First-principles data

Task: estimate the PBEsol on HSE06 geometries result for vanadium (V, which isn't a vacancy) on Al's site in wurtzite AlN (P63mc) (charge -1, spin 3/2, about C1 symmetry, nucleus: Al with 4 N at 1.85 to 1.91 Å, 3.03 Å from the atom with the most spin, mean of 2 alike) (remark: the isotropic part lacks core polarization).
Answer: isotropic ²⁷Al HFCC 6.43 MHz and ²⁷Al anisotropic hyperfine constant b (A∥ = a + 2b) 0.58 MHz

Task: estimate the r2SCAN on HSE06 geometries result for the Zn_Al–Zn_Al pair in corundum (Al2O3) (charge -1, spin 1/2, about C1 symmetry, nucleus: Al with 6 O at 1.86 to 1.97 Å, 1.86 Å from the atom with the most spin) (remark: HSE06, which gave the structure, may spread the hole too far; the isotropic part lacks core polarization).
Answer: isotropic ²⁷Al HFCC -10.4 MHz and ²⁷Al anisotropic hyperfine constant b (A∥ = a + 2b) 0.50 MHz